First-principles data

bare Mo(110), band of the C-H stretch of CH bonded to two C and Co (the higher in wavenumber of 2 such; 3 modes per cell) at the reacting site after the step CoCp(CO)2 → Co(C5H5)(CO)* + CO*, 1.1 nm² cell; rev-vdW-DF2 (remark: the product may have lower forms); mean length of the stretching bonds: 1.089 Å
clean m-ZrO₂(-111), surface Zr atom (bonded to 5 O, and to O of the adsorbate; 1.1 Å below the adsorbate-free surface's top heavy atom) beside intact adsorbed CF3COOH, 0.75 nm⁻² coverage; r2SCAN+rVV10 (remark: at best metastable, as a reacted form is lower; a bond of the surface opens); shortest bond length Zr-O: 2.05 Å; longest bond length Zr-O: 2.25 Å; bond length Zr-O (to the adsorbate): 2.07 Å
2H-AlN, Pt-on-Al substitution (PtAl), charge -2, spin 1/2, about C1 symmetry, nucleus: N with 3 Al at 1.80 to 1.85 Å and 1 Pt at 2.18 Å, 2.18 Å from the atom with the most spin; PBEsol on HSE06 geometries; isotropic ¹⁴N hyperfine coupling a: 8.73 MHz; axial ¹⁴N hyperfine coupling b (A∥ = a + 2b): 5.55 MHz; quadrupole coupling eQVzz/h of ¹⁴N: 1.93 MHz; net spin on the atom (in its Voronoi cell): 0.117 electrons
GaEt3 adsorbed on Si(111), with one Cl on each top Si atom, molecular adsorption, coverage 0.87 nm⁻²; rev-vdW-DF2//r2SCAN+rVV10 (remark: not checked against measurements); adsorption energy (negative if bound): -0.49 eV
rutile GeO₂, Ga–F defect pair (GaGe–FO), charge 0, atom: F with 2 Ge at 1.98 to 2.03 Å, 1 Ga at 2.07 Å and 1 O at 2.46 Å, part of the defect; PBEsol ΔSCF on r2SCAN geometries (remark: such values missed their lab check, which had only other elements); core-level F 1s binding-energy shift (relative to F on O's site at charge +1): -0.51 eV
(0001)-oriented β-Si₃N₄ with 6.0 NH₂ and 6.0 NH surface species per nm², band of the N-H stretch of NH bonded to Hf and N (one mode per cell) at the reacting site after the step N-HfCl3* + N2H4 → N-HfCl2(NHNH2)* + HCl (earlier: HfCl4 binds at N-H and loses Cl as HCl), cell covering 1.5 square nanometres; r2SCAN+rVV10 (remark: the product may have lower forms); mean length of the stretching bonds: 1.016 Å; Cartesian force constant between the bond's two atoms (along the bond): 41.0 eV/Å²
AlSb (space group F-43m, No. 216), Al knock-on, one 9.95 eV recoil event along [0.27 -0.77 1] in a 144-atom cell at 0 K, 4-fold coordinated by Sb, launched 48° from the vector to a bonded neighbour, initial line of flight passing 1.1 Å from the Al atom 4.2 Å ahead; PBEsol on r2SCAN geometries (remark: not checked against measurements); energy stored in the relaxed damage: 3.82 eV
individual Zr atom on the (100) surface of Ir; DFT-PBEsol (remark: the same calculation in r2SCAN+rVV10 missed its lab check on barriers); hopping diffusion barrier in the easiest direction: 1.087 eV; barrier for exchange with a surface atom: 1.822 eV
hexagonal La2O3 (space group P-3m1), interstitial O next to interstitial O, charge -2, at a 6-fold site of O, C1 symmetry, atom: the defect's O nearest to O, with 1 O and 4 La as neighbours; DFT-r2SCAN; on-site force constant (stiffest axis, with all other atoms held): 26.7 eV/Å²; on-site force constant (middle axis, with all other atoms held): 7.00 eV/Å²; on-site force constant (softest axis, with all other atoms held): 5.04 eV/Å²
excess carbon atom in a-W₂N, in one cell, at the highest saddle of the easiest endless path, with nearby atoms W 1.97, W 2.05, W 2.13, W 2.13, W 2.13 Å away, without zero-point energy; DFT-r2SCAN (remark: not checked against measurements; the glass itself settled at a site, which makes this unsure; a most stable site has a host atom moved to another place, and a lower one may have been missed; for H in metallic glasses such barriers are mostly above the measured ones; a learned potential made the glass); activation energy of diffusion: 3.10 eV
AlN in the flat-layer P6_3/mmc-type hexagonal structure (planarity imposed), with Ca on 16.7% and Ge on 16.7% of cation sites, fully relaxed Al₃₂Ca₈Ge₈N₄₈ supercell, one special quasi-random structure; DFT-r2SCAN (remark: not checked against measurements); lattice constant a: 3.404 Å; lattice constant c: 4.352 Å
α-cristobalite SiO2(101) with 4.9 single silanols per nm², band of the C-C stretch of CH bonded to two C and Hf (the lower in wavenumber of 2 such; one mode per cell) at the reacting site before the step O-Hf(C5H5)(OH)2* + H2O → O-Hf(OH)3* + CpH (earlier: HfCp(NMe2)3 binds at O-H and loses NMe2 as HNMe2, then H2O replaces the grafted group's NMe2 with OH, releasing HNMe2 (twice)), 1.6 nm² cell; r2SCAN+rVV10 (remark: such values missed their lab check in r2SCAN+rVV10); harmonic wavenumber: 1144 cm-1; harmonic wavenumber with D in place of H: 1085 cm-1
free-standing (210) slab of antipolar orthorhombic (Pbca) HfO₂ with 3 cation layers, indexing cell: 10.0 × 5.2 × 5.0 Å, adsorbates: none; PBEsol on r2SCAN+rVV10 geometries (remark: not checked against measurements; it may have no barrier to the lower form; only metastable); magnitude of the difference between its faces' vacuum levels: 0.26 eV
bare Co(0001), C atom (bonded to 3 H and N; one of 4 alike) of intact adsorbed SiMe2(NMe2)2, coverage 1.19 per nm²; PBEsol ΔSCF on r2SCAN+rVV10 geometries (remark: not checked against measurements; the hole is probably overscreened in this small cell); core-level C 1s binding-energy shift (relative to C bonded to 3 H and N in gaseous SiMe2(NMe2)2, after adding the adsorbate-free surface's work function): -0.21 eV
a-In-Ga-O (cation ratio In:Ga = 2:1), In atom (bonded to 6 O; 3.43 Å from the defect) at interstitial H (charge -1; as a hydroxyl; nearest metals In at 2.6 Å, In at 2.6 Å, In at 2.8 Å, In at 2.9 Å and In at 3.3 Å); DFT-r2SCAN (remark: such values missed their lab check, which had only other elements; a learned potential made the glass; metals trap two of the electrons, and in HSE06 such forms are almost never as stable as charge +1); quadrupole coupling C_Q of ¹¹⁵In: 282 MHz; field-gradient asymmetry η: 0.80
alpha-GaN, vacancy–B defect pair (VN–BGa), charge +3, Cs symmetry, local vibrational mode: the 5th highest of 9, mostly of atoms other than the defect's B, in a phonon gap; DFT-r2SCAN (remark: its lab check passed, but had no case like this); harmonic wavenumber: 480 cm-1; harmonic wavenumber (¹⁵N in place of ¹⁴N at an N 1.53 Å from the defect's B): 472 cm-1